Computed values

Compound & Symmetry & Theory & Static k value \\
\hline
Ba2Cu2O3 & C2/m, #12 & SG4 & 11.0 \\